At the HSE06+rVV10 on r2SCAN+rVV10 geometries level, free-standing defect-free H-phase MoS2 monolayer with one Ir adatom, at 6% biaxial tensile strain (where it lands, in a periodic sheet of 81 atoms) shows an ε_HOMO relative to E_vac on the atom's side of -6.10 eV and a lowest unoccupied level relative to vacuum on the atom side of -5.15 eV. According to HSE06+rVV10 on r2SCAN+rVV10 geometries, one Mg atom on free-standing monolayer h-BN with a four-atom hole (one N and its three neighbours) whose 6 rim atoms are replaced by O (where it lands, in a periodic sheet of 68 atoms) has an ε_HOMO relative to E_vac on the atom's side of -4.38 eV and a lowest unoccupied level relative to vacuum on the atom side of -1.28 eV. At the HSE06+rVV10 on r2SCAN+rVV10 geometries level, Ti adatom on free-standing 1H-MoS2 monolayer with a θ = 21.8° 5-7 tilt GB featuring Mo-Mo bonds (where it lands, in a periodic sheet of 120 atoms) (remark: the cell has a second, opposite boundary) shows an ε_HOMO relative to E_vac on the atom's side of -5.67 eV and a lowest unoccupied level relative to vacuum on the atom side of -4.92 eV. At the HSE06+rVV10 on r2SCAN+rVV10 geometries level, one Bi atom on free-standing pristine monolayer 1H-MoTe2 (where it lands, in a periodic sheet of 63 atoms) shows an ε_HOMO relative to E_vac on the atom's side of -5.07 eV and a lowest unoccupied level relative to vacuum on the atom side of -3.74 eV. At the r2SCAN+rVV10 level, one Ag atom on free-standing monolayer 1H-WS2 with one W vacancy (where it lands, in a periodic sheet of 80 atoms) shows an ε_HOMO relative to E_vac on the atom's side of -5.37 eV and a lowest unoccupied level relative to vacuum on the atom side of -4.97 eV. At the r2SCAN+rVV10 level, one Al atom on free-standing pristine monolayer InSe (where it lands, in a periodic sheet of 64 atoms) (remark: the spin state depends on the k-mesh) shows an ε_HOMO relative to E_vac on the atom's side of -4.03 eV and a lowest unoccupied level relative to vacuum on the atom side of -3.96 eV. According to HSE06+rVV10 on r2SCAN+rVV10 geometries, isolated In atom on a suspended pristine 1H-MoS2 monolayer (where it lands, in a periodic sheet of 81 atoms) (remark: the spin state depends on the k-mesh) has an ε_HOMO relative to E_vac on the atom's side of -4.10 eV and a lowest unoccupied level relative to vacuum on the atom side of -3.80 eV. At the HSE06+rVV10 on r2SCAN+rVV10 geometries level, single K atom on S-deficient freestanding monolayer 1H-WS2, one S atom removed from the top surface (where it lands from above, in a periodic sheet of 80 atoms) shows an ε_HOMO relative to E_vac on the atom's side of -4.51 eV and a lowest unoccupied level relative to vacuum on the atom side of -3.46 eV. According to HSE06+rVV10 on r2SCAN+rVV10 geometries, isolated Mo atom on substrate-free 1T-SnS2 single layer with a cross-layer S vacancy pair on nearest-neighbour top and bottom sites (where it lands, in a periodic sheet of 46 atoms) has an ε_HOMO relative to E_vac on the atom's side of -6.29 eV and a lowest unoccupied level relative to vacuum on the atom side of -4.99 eV. According to HSE06+rVV10 on r2SCAN+rVV10 geometries, single Cr atom on freestanding monolayer 1H-WSe2 with a V_W defect (where it lands from above, in a periodic sheet of 80 atoms) has an ε_HOMO relative to E_vac on the atom's side of -5.51 eV and a lowest unoccupied level relative to vacuum on the atom side of -4.14 eV. At the r2SCAN+rVV10 level, one Sr atom on a free-standing 1H-MoS2 sheet missing one complete MoS_6 trigonal prism (where it lands, in a periodic sheet of 74 atoms) shows an ε_HOMO relative to E_vac on the atom's side of -5.28 eV and a lowest unoccupied level relative to vacuum on the atom side of -5.05 eV. According to r2SCAN+rVV10, one Al atom on free-standing monolayer 1T-HfS2 with one S vacancy in the upper face (where it lands from above, in a periodic sheet of 47 atoms) has an ε_HOMO relative to E_vac on the atom's side of -5.01 eV and a lowest unoccupied level relative to vacuum on the atom side of -4.89 eV. According to HSE06+rVV10 on r2SCAN+rVV10 geometries, one Li atom on free-standing pristine monolayer 1H-MoTe2 (where it lands, in a periodic sheet of 63 atoms) (remark: the spin state depends on the k-mesh) has an ε_HOMO relative to E_vac on the atom's side of -3.91 eV and a lowest unoccupied level relative to vacuum on the atom side of -3.41 eV. According to HSE06+rVV10 on r2SCAN+rVV10 geometries, lone iron adatom on suspended monolayer 1H-WSe2 with one W and three of its coordinating Se atoms missing, cut from the upper surface (where it lands from above, in a periodic sheet of 77 atoms) has an ε_HOMO relative to E_vac on the atom's side of -5.30 eV and a lowest unoccupied level relative to vacuum on the atom side of -4.38 eV. At the HSE06+rVV10 on r2SCAN+rVV10 geometries level, isolated Cu atom on a suspended pristine 1H-MoSe2 monolayer (where it lands, in a periodic sheet of 81 atoms) shows an ε_HOMO relative to E_vac on the atom's side of -4.35 eV and a lowest unoccupied level relative to vacuum on the atom side of -3.75 eV. According to HSE06+rVV10 on r2SCAN+rVV10 geometries, isolated Co atom on a suspended pristine 1H-WS2 monolayer (where it lands, in a periodic sheet of 81 atoms) has an ε_HOMO relative to E_vac on the atom's side of -4.96 eV and a lowest unoccupied level relative to vacuum on the atom side of -3.65 eV. At the r2SCAN+rVV10 level, single Mo atom on suspended single-layer 1T-PtSe2 with one V_Se in the top face (where it lands from above, in a periodic sheet of 47 atoms) shows an ε_HOMO relative to E_vac on the atom's side of -5.59 eV and a lowest unoccupied level relative to vacuum on the atom side of -5.04 eV. According to r2SCAN+rVV10, one Hf atom on free-standing monolayer 1H-MoS2 with one S vacancy in the upper face (where it lands from above, in a periodic sheet of 80 atoms) has an ε_HOMO relative to E_vac on the atom's side of -5.56 eV and a lowest unoccupied level relative to vacuum on the atom side of -4.05 eV. At the HSE06+rVV10 on r2SCAN+rVV10 geometries level, one Ta atom on a free-standing 1H-MoSe2 monolayer with a top-bottom Se vacancy pair at the closest possible separation (where it lands, in a periodic sheet of 79 atoms) shows an ε_HOMO relative to E_vac on the atom's side of -5.19 eV and a lowest unoccupied level relative to vacuum on the atom side of -3.99 eV. According to HSE06+rVV10 on r2SCAN+rVV10 geometries, one Sb atom on a free-standing GaS monolayer missing one S atom from its upper face (where it lands from above, in a periodic sheet of 63 atoms) has an ε_HOMO relative to E_vac on the atom's side of -6.48 eV and a lowest unoccupied level relative to vacuum on the atom side of -5.52 eV. At the r2SCAN+rVV10 level, free-standing pristine monolayer 1T-HfSe2 shows a highest occupied level relative to vacuum of -5.88 eV and an E_LUMO vs. vacuum of -4.96 eV. According to r2SCAN+rVV10, Pd single atom on free-standing 1L 1H-MoS2 with three S column vacancies about one ring (where it lands, in a periodic sheet of 75 atoms) has an ε_HOMO relative to E_vac on the atom's side of -5.71 eV and a lowest unoccupied level relative to vacuum on the atom side of -5.37 eV. According to HSE06+rVV10 on r2SCAN+rVV10 geometries, isolated nickel atom on a free-standing hexagonal BN monolayer with a single nitrogen vacancy (where it lands from above, in a periodic sheet of 71 atoms) has an ε_HOMO relative to E_vac on the atom's side of -3.78 eV and a lowest unoccupied level relative to vacuum on the atom side of -2.31 eV. According to HSE06+rVV10 on r2SCAN+rVV10 geometries, single Rh atom on Te-deficient freestanding monolayer 1H-MoTe2, one Te atom removed from the top surface (where it lands from above, in a periodic sheet of 62 atoms) has an ε_HOMO relative to E_vac on the atom's side of -5.17 eV and a lowest unoccupied level relative to vacuum on the atom side of -4.18 eV.